DFT results

Q: What does r2SCAN+rVV10 with HSE06 band edges give for a Sn-for-Bi substitution in Bi$_{2}$Se$_{2}$S (R3m, #160) (site 3a at 0 0 0.2, in the growth that favours it most) (remark: further charges may be stable)?
A: The formation energy ΔE$_{f}$ with the Fermi level at the center of the bandgap is 0.18 eV.

Q: What does DFT-r2SCAN give for a neutral vacant Sr site in SrCa$_{5}$Cd$_{3}$ (P6$_{3}$/mcm, #193) (Sr-rich) (remark: Another defect let the crystal relax to a form that is 10 meV per atom lower, so the crystal may be unstable, though in a metal so small a gain may come from the sampling of k-points)?
A: The defect formation enthalpy ΔH$_{f}$ is 0.23 eV.